DFT results

[PBEsol] Y2RhAuAl4 (space group Amm2): lowest optical phonon at the zone centre (negative if imaginary) = 96.37 cm⁻¹, electron-phonon coupling constant λ = 0.332, electrons' mean free path at 300 K = 7.045 nm
[MACE-MPA-0 (machine-learned potential)] TaPt5 (space group C2/m), +1.5% biaxial strain in the (001) plane: lowest optical phonon at the zone centre (negative if imaginary) = 80.82 cm⁻¹
[PBEsol] SrBa2PbTeSe3 (space group Pm): lowest optical phonon at the zone centre (negative if imaginary) = 27.30 cm⁻¹, mean electronic relative permittivity = 7.179, long-wavelength refractive index (mean over directions) = 2.679
[SevenNet-l3i5 (machine-learned potential)] Ti3Au2 (space group I4/mmm) (remark: doubtful: it relaxed to a cell whose proportions differ from the given one's by over 8%): lowest optical phonon at the zone centre (negative if imaginary) = 74.33 cm⁻¹
[PET-MAD-S 1.6+D3(BJ) (machine-learned potential)] YHBr2 (space group P63/mmc): lowest optical phonon at the zone centre (negative if imaginary) = 19.49 cm⁻¹
[LDA] 1T-TiS2 (space group P-3m1): lowest optical phonon at the zone centre (negative if imaginary) = 183.9 cm⁻¹
[PBEsol] ScBiO3 (space group Cc), +3% biaxial strain in the (100) plane, other dimensions held: lowest optical phonon at the zone centre (negative if imaginary) = 32.37 cm⁻¹, mean electronic relative permittivity = 5.695, long-wavelength refractive index (mean over directions) = 2.386
[r²SCAN] LiCdInSe3 (space group Cm): lowest optical phonon at the zone centre (negative if imaginary) = 46.85 cm⁻¹, mean electronic relative permittivity = 5.729, long-wavelength refractive index (mean over directions) = 2.393
[r²SCAN] CsRbLi2Zn2O4 (space group C222), -2% uniaxial strain along [001]: lowest optical phonon at the zone centre (negative if imaginary) = 49.56 cm⁻¹, mean electronic relative permittivity = 3.415, long-wavelength refractive index (mean over directions) = 1.848
[PBEsol] La4Ga2N (space group I4/mmm): lowest optical phonon at the zone centre (negative if imaginary) = 39.30 cm⁻¹
[r²SCAN] BaSr3SbBr5 (space group Imm2), -1.6% biaxial strain in the (010) plane: lowest optical phonon at the zone centre (negative if imaginary) = 38.41 cm⁻¹, mean electronic relative permittivity = 3.915, long-wavelength refractive index (mean over directions) = 1.979
[rVV10] Zr2PbGeS6Se2 (space group Cm), at 1.5 GPa: lowest optical phonon at the zone centre (negative if imaginary) = 32.67 cm⁻¹
[PET-OMAD-S (machine-learned potential)] L10 TiAl, +2.4% shear strain between [001] and [110]: lowest optical phonon at the zone centre (negative if imaginary) = 263.2 cm⁻¹
[LDA] PtN2O2 (space group R-3m), at 3 GPa: lowest optical phonon at the zone centre (negative if imaginary) = 96.37 cm⁻¹
[PBEsol] MnOsAl (space group P4/nmm), +1% uniaxial strain along [100]: lowest optical phonon at the zone centre (negative if imaginary) = 125.1 cm⁻¹
[BEEF-vdW] Hf2Ge (space group I4/mcm): lowest optical phonon at the zone centre (negative if imaginary) = 90.89 cm⁻¹
[PET-MAD-S 1.6 (machine-learned potential)] Pb4GeSn3 (space group Amm2), -2.4% biaxial strain in the (010) plane: lowest optical phonon at the zone centre (negative if imaginary) = 16.87 cm⁻¹
[HISS] Zr4AgGa (space group I422): lowest optical phonon at the zone centre (negative if imaginary) = 112.1 cm⁻¹
[vdW-DF-C09] MgRuGa (space group Pmmm), +0.8% biaxial strain in the (100) plane: lowest optical phonon at the zone centre (negative if imaginary) = 144.1 cm⁻¹
[HSE06] MgZrTeO6 (space group P312): lowest optical phonon at the zone centre (negative if imaginary) = 60.16 cm⁻¹
[PET-OMAD-S (machine-learned potential)] Ti2CSi MAX phase: lowest optical phonon at the zone centre (negative if imaginary) = 122.3 cm⁻¹
[PET-MAD-S 1.6 (machine-learned potential)] FrCsPb2F6 (space group Fm-3m): lowest optical phonon at the zone centre (negative if imaginary) = -50.89 cm⁻¹
[HISS] CoB (space group P63/mmc), on the lattice of PtB: lowest optical phonon at the zone centre (negative if imaginary) = -556.0 cm⁻¹
[r²SCAN] In4AlN5 (space group R3m): lowest optical phonon at the zone centre (negative if imaginary) = 55.43 cm⁻¹
[PBEsol] TaSi4C4Sn (space group P3m1): lowest optical phonon at the zone centre (negative if imaginary) = 29.13 cm⁻¹
[PBEsol] MoMn2Si (space group Fm-3m): lowest optical phonon at the zone centre (negative if imaginary) = 205.9 cm⁻¹
[PET-OMat-S (machine-learned potential)] Sn4SSeTe2 (space group R3m), +1.2% biaxial strain in the (11-20) plane: lowest optical phonon at the zone centre (negative if imaginary) = 24.30 cm⁻¹
[MACE-MPA-0 (machine-learned potential)] TaNb (space group Fd-3m): lowest optical phonon at the zone centre (negative if imaginary) = 114.9 cm⁻¹
[HSE06+D3] Hf2ZrSSe5 (space group Cm), -1% biaxial strain in the (001) plane: lowest optical phonon at the zone centre (negative if imaginary) = 57.82 cm⁻¹
[PET-MAD-S 1.6 (machine-learned potential)] NbVAl6 (space group P4/mmm): lowest optical phonon at the zone centre (negative if imaginary) = 151.8 cm⁻¹
[PBEsol] B3P2Sb (space group Imm2), at 6 GPa: lowest optical phonon at the zone centre (negative if imaginary) = 168.4 cm⁻¹, mean lattice thermal conductivity at 300 K = 174.1 W/(m K), mean lattice thermal conductivity at 300 K with a single isotope of each element = 194.4 W/(m K)
[PET-MAD-S 1.6 (machine-learned potential)] KCdTlCl6 (space group P312): lowest optical phonon at the zone centre (negative if imaginary) = 48.00 cm⁻¹